We ran r2SCAN ΔSCF on r2SCAN+rVV10 geometries on an F atom (bonded to Si of the surface; F-surface Si 1.57 Å; one of 2 alike) of reacted ClF3 (split into Cl (on Si), 2 × F (on Si) and Cl2FSi (with Cl2Si from the slab, with no bond to the surface)) on Cl/Si(111) (1 ML, one Cl on each top Si) (adsorbed at a surface density of 0.87 × 10¹⁴ per cm²) (remark: other products may be lower) and found that its binding energy Eb of the fluorine 1s level with respect to the vacuum level of the surface without adsorbates (calibrated to one measured line) is 692.63 eV.
When a surface F atom (bonded to Hf, and to Hf of the adsorbate; level with the adsorbate-free surface's top heavy atom; one of 2 alike) beside intact adsorbed HfI4 on surface-fluorinated (-111)-oriented monoclinic HfO2 (fluorine areal density 18.3 nm⁻²) (adsorbed at a surface density of 0.76 × 10¹⁴ per cm²) is calculated with r2SCAN ΔSCF on r2SCAN+rVV10 geometries (remark: its lab check passed, but had no case like this; the surface is metastable, as it has a lower form; at best metastable, as a reacted form is lower; a bond of the surface opens), the binding energy Eb of the fluorine 1s level with respect to the vacuum level of the surface without adsorbates (calibrated to one measured line) is 692.07 eV.
We ran r2SCAN ΔSCF on r2SCAN+rVV10 geometries on an F atom (bonded to C, and to Si of the surface) of intact adsorbed CF4 on bare β-Si3N4(0001) (coverage 0.67 per nm²) (remark: its lab check passed, but had no case like this; the surface is metastable, as it has a lower form; at best metastable, as a reacted form is lower) and found that its binding energy Eb of the fluorine 1s level with respect to the vacuum level of the surface without adsorbates (calibrated to one measured line) is 695.10 eV.
We ran r2SCAN ΔSCF on r2SCAN+rVV10 geometries on an F atom (bonded to S; one of 5 alike) of intact adsorbed SF6 on clean monoclinic ZrO2(-111) surface (adsorbed at a surface density of 0.75 × 10¹⁴ per cm²) (remark: its lab check passed, but had no case like this; less sure, as electrons probably drifted into a level that the hole pulls down) and found that its binding energy Eb of the fluorine 1s level with respect to the vacuum level of the surface without adsorbates (calibrated to one measured line) is 694.46 eV.
When an F atom (bonded to Ga of the surface) of reacted MoF6 (split into F4Mo (on Ga and O) and 2 × F (on Ga)) on clean β-Ga2O3(010) slab (adsorbed at a surface density of 0.73 × 10¹⁴ per cm²) is calculated with HSE06 ΔSCF on r2SCAN+rVV10 geometries (remark: its lab check passed, but had no case like this; the surface is metastable, as it has a lower form; other products may be lower), the binding energy Eb of the fluorine 1s level with respect to the vacuum level of the surface without adsorbates (calibrated to one measured line) is 689.45 eV.
When an F atom (in F4W; bonded to W, and to Ti of the surface; one of 4 alike) of the adsorbed product of the step WF5* → WF4* + F* (earlier: WF6 dissociates at its bond to F) on bare TiN (100) substrate (adsorbed at a surface density of 0.86 × 10¹⁴ per cm²) is calculated with PBEsol ΔSCF on r2SCAN+rVV10 geometries (remark: its lab check passed, but had no case like this; the product may have lower forms), the F 1s BE (vs. EF, one-point calibration to experiment) is 685.17 eV.